HSE06 on r²SCAN geometries run on amorphous InGaZnO4, O atom (bonded to 1 Ga and 2 Zn; 3.82 Å from the defect) at interstitial H (charge +1; as a hydroxyl; nearest metals Ga at 2.3 Å, In at 2.7 Å, In at 2.8 Å, Ga at 2.8 Å and In at 3.0 Å) (remark: such values missed their lab check; a learned potential made the glass) finished: ¹⁷O NMR quadrupolar coupling parameter C_Q = 4.94 MHz